PBE+U predicts that MnTlBO3 (No. 194) has a lattice constant a of 5.465 Å and a lattice constant c of 5.977 Å.